Formula  Symmetry  Functional  Remark  Formation energy [eV per atom]
LiLuS2  R-3m, no. 166  SCAN  doubtful: it includes the strain energy of another functional's geometry  -2.11
SrTe4YZn2  P2/m, no. 10  BEEF-vdW  -  -0.82
BaGeNa2SSe3  P1, no. 1  BEEF-vdW  doubtful: it includes the strain energy of another functional's geometry  -1.17
HfS10Ti3V  P3m1, no. 156  r2SCAN+D3(BJ)  -  -1.52
GeHfMnRh  F-43m, no. 216  BLYP  -  -0.34
C10H9BrN2O  P-1, no. 2  rVV10  -  -0.16
BaNi2Sb2Zr  R3m, no. 160  DFT-r2SCAN  -  -0.75
Ir4Nb3Ru5  Pmmm, no. 47  DFT-PBEsol  -  -0.39
CdCu2HfSe2Te2  Fmm2, no. 42  PET-MAD-S 1.6 (machine-learned potential)  -  -0.56
Cu3Hf4  I4/mmm, no. 139  DFT-PBEsol  -  -0.15
Mg2O4SnZn  P2/m, no. 10  SCAN  -  -1.94
Ir6TiW  P-6m2, no. 187  SevenNet-0 (machine-learned potential)  -  -0.55
AlAuSi2V4  P-6m2, no. 187  DFT (LDA)  -  0.10
IrO12RuSr8  R-3, no. 148  MACE-MPA-0 (machine-learned potential)  -  -2.44
Rb2LaBiS4  P2/m  optB86b-vdW  doubtful: it includes the strain energy of another functional's geometry  -1.51
GeSe10Ti4  P-3m1, no. 164  r2SCAN+D3(BJ)  -  -1.08